Computed values

We ran r2SCAN+rVV10 on NdFe2Al in No. 51 and found that its density is 6.47 g/cm³, its energy above competing phases is 52 meV/atom and its states at Fermi level is 0.46 per eV per atom.
We ran r2SCAN+rVV10 on Ga5As3Te3 in No. 25 and found that its density is 5.53 g/cm³, its energy above competing phases is 17 meV/atom, its cohesive energy is 3.29 eV/atom and its states at Fermi level is 0.01 per eV per atom.
We ran r2SCAN+rVV10 on Ba3Si4P6 in P21/m and found that its density is 3.77 g/cm³, its energy above competing phases is -1 meV/atom and its cohesive energy is 4.46 eV/atom.
We ran r2SCAN+rVV10 on IrP3O9 in No. 2 and found that its density is 4.10 g/cm³, its energy above competing phases is -21 meV/atom and its cohesive energy is 5.34 eV/atom.
When Ca4FeAl5Si6O24(OH)2 in No. 6 is calculated with r2SCAN+U, the density is 3.41 g/cm³ and the energy above competing phases is 2 meV/atom.
We ran r²SCAN on MgNiSi2 in No. 63 and found that its density is 3.91 g/cm³, its energy above competing phases is 35 meV/atom, its cohesive energy is 4.23 eV/atom and its states at Fermi level is 0.30 per eV per atom.
We ran r²SCAN on SrGeO3 (strontium germanate) in No. 14 and found that its density is 4.66 g/cm³, its energy above competing phases is 22 meV/atom and its cohesive energy is 5.34 eV/atom. Measurements on SrGeO3 (triclinic, P-1) find a density of 4.47 g/cm³ (direct density measurement).
We ran r²SCAN on Hf5ZrN5 in C2/m and found that its density is 12.53 g/cm³, its energy above competing phases is 49 meV/atom, its cohesive energy is 7.33 eV/atom and its states at Fermi level is 0.30 per eV per atom.
When CaSmAlO4 in No. 107 is calculated with r²SCAN, the density is 5.81 g/cm³ and the energy above competing phases is 6 meV/atom.
When CdAlSbSe in No. 160 is calculated with r²SCAN, the density is 4.87 g/cm³, the energy above competing phases is -27 meV/atom and the cohesive energy is 2.98 eV/atom.
We ran r²SCAN on Li2Si3O7 (lithium trisilicate) in No. 57 and found that its density is 2.44 g/cm³, its energy above competing phases is 1 meV/atom and its cohesive energy is 5.97 eV/atom.
We ran r2SCAN+U on gamma-ferric oxyhydroxide in No. 63 and found that its density is 4.19 g/cm³ and its energy above competing phases is 60 meV/atom. Measurements on FeO2H (Cmcm) find a density of 3.97 g/cm³ (γ, lepidocrocite).
When PbIn2O5 in No. 63 is calculated with r²SCAN, the density is 7.18 g/cm³, the energy above competing phases is 43 meV/atom and the cohesive energy is 4.20 eV/atom.
We ran r²SCAN on BaSO4 in Pnma and found that its density is 4.45 g/cm³, its energy above competing phases is -156 meV/atom and its cohesive energy is 5.15 eV/atom. When BaSO4 (Pnma) is measured, the density is 4.5 g/cm³ (barite, pure) and the cohesive energy is 2929 kJ/mol, or 5.06 eV per atom (298 K, enthalpy of atomisation at 298.15 K).
We ran r²SCAN on Cs2LiAl3F12 in No. 166 and found that its density is 3.93 g/cm³, its energy above competing phases is -25 meV/atom and its cohesive energy is 5.03 eV/atom.
We ran r2SCAN+rVV10 on MgIn2H2F6 in No. 12 (no spin) and found that its density is 4.60 g/cm³ and its cohesive energy is 3.88 eV/atom.
When MgCd4Se5 in No. 82 is calculated with r2SCAN+rVV10, the density is 5.17 g/cm³, the energy above competing phases is 6 meV/atom and the cohesive energy is 2.93 eV/atom.
When Sc3TiPd4 in No. 123 is calculated with r²SCAN, the density is 7.26 g/cm³, the energy above competing phases is 39 meV/atom, the cohesive energy is 4.93 eV/atom and the states at Fermi level is 0.73 per eV per atom.
We ran r2SCAN+rVV10 on Cs2RuCl6 (cesium hexachlororuthenate(IV)) in No. 225 and found that its density is 3.72 g/cm³, its energy above competing phases is -99 meV/atom and its cohesive energy is 3.41 eV/atom.
When SrCd2In in Amm2 is calculated with r²SCAN, the density is 6.56 g/cm³, the energy above competing phases is 20 meV/atom, the cohesive energy is 1.98 eV/atom and the states at Fermi level is 0.39 per eV per atom.
We ran r2SCAN+rVV10 on Ag2HgSiSe2S2 in P1 and found that its density is 5.95 g/cm³, its energy above competing phases is 36 meV/atom and its cohesive energy is 3.29 eV/atom.
When MgCd2O3 in No. 63 is calculated with r²SCAN, the density is 5.92 g/cm³, the energy above competing phases is 93 meV/atom and the cohesive energy is 3.79 eV/atom.
We ran r2SCAN+U on Ni4TiGeO8 in No. 71 and found that its density is 5.51 g/cm³ and its energy above competing phases is 95 meV/atom.
We ran r²SCAN on Ag5BiO4 in No. 14 and found that its density is 8.19 g/cm³, its energy above competing phases is -4 meV/atom and its cohesive energy is 3.25 eV/atom.